Simulation summary

formula & system & method & θ$_{max}$(Cl–Zr–O) [°] \\
\hline
gaseous ZrCl3(OSiH3)⁺ & doublet, cation of: trichloro(siloxo)zirconium & ωB97X-D3(BJ) & 115 \\
gaseous ZrCl3(OiPr)⁻ & doublet, anion of: trichloro(isopropoxo)zirconium & ωB97X-D3(BJ) & 135 \\